Simulation summary

According to HSE06 on r2SCAN geometries, a Zn atom (bonded to 3 O; 3.86 Å from the defect) at an O vacancy (charge 0; the missing O was bonded to 1 In, 1 Ga and 1 Zn; nearest metals In at 1.5 Å, Zn at 1.7 Å, Ga at 2.7 Å, Zn at 2.9 Å and Zn at 3.5 Å) in low-density a-InGaZnO$_{4}$ model with ρ = 4.75 g·cm⁻³ (remark: such values missed their lab check; a learned potential made the glass; includes a lasting rearrangement of the glass) has a nuclear quadrupole coupling constant C_Q of ⁶⁷Zn of 58.6 MHz.
According to transition-state theory on r2SCAN+rVV10, MoCl5 adsorbed on a full inhibitor layer of acetic acid (bound by AcOH + OH* → C2H3O2* + H2O; 3.4 per nm²), less one molecule per cell, on amorphous SiO$_{2}$ film surface with an areal OH density of 4.1/nm² (1.45 nm² supercell) (remark: not checked against measurements; one patch of a glass that a learned potential made; the slab has a lower form; with estimated vibrations) has an Arrhenius activation energy of molecular desorption at 400 °C of 1.13 eV, a log10(ν$_{des}$ / s⁻¹) for desorption of the intact molecule at 400 °C of 17.7, a log10 of the molecular desorption rate constant in s⁻¹ at 250 °C of 6.8, a log10 of the molecular desorption rate constant in s⁻¹ at 400 °C of 9.3 and a log10 of the molecular desorption rate constant in s⁻¹ at 550 °C of 10.8.